(2×1) Si(001) with H termination everywhere else, gain peak (mostly the antisymmetric deformation of CH3 bonded to Ge) in the infrared difference spectrum (after less before, reacting groups only, field normal to the surface, 20 cm-1 line width) of the step SiH3CH3(g) → SiH3* + CH3* (at neighbouring atoms of two dimers in one row (bare Ge and bare Ge)), computational cell 2.4 nm² in area
functional: r2SCAN+rVV10
remark: not checked against measurements; the product may have lower forms
infrared intensity gained (per cell, as that of one line of the same height): 1.7 km/mol

(101) surface of α-cristobalite SiO2 with 4.9 Q³ silanols/nm², gain peak (mostly the antisymmetric deformation of CH3 bonded to Hf) in the infrared difference spectrum (after less before, reacting groups only, field normal to the surface, 20 cm-1 line width) of the step O-H* + Hf(MeCp)2Me(OMe) → O-Hf(MeCp)2Me* + MeOH, computational cell 1.6 nm² in area
functional: r2SCAN+rVV10
remark: not checked against measurements; the product may have lower forms
infrared intensity gained (per cell, as that of one line of the same height): 3.6 km/mol